First-principles data

Formula	Symmetry	Functional	NN V–V separation [angstrom]	NN Rh–Ga separation [angstrom]
GaRhV2	No. 59	DFT (r2SCAN)	2.50	2.56